Computed values

Task: estimate the PET-OMAD-S (machine-learned potential) result for K$_2$ZnGeCl$_6$ (space group R3) (-1.5% biaxial strain in the (10-10) plane) (remark: without LO-TO splitting).
Answer: highest-frequency Γ mode without LO–TO splitting 342 cm⁻¹

Q: What does PET-OMat-S (machine-learned potential) give for Hf$_2$Pd$_3$Ag (space group P4mm) (+1% uniaxial strain along [001]) (remark: without LO-TO splitting)?
A: The highest-frequency Γ mode without LO–TO splitting is 174 cm⁻¹.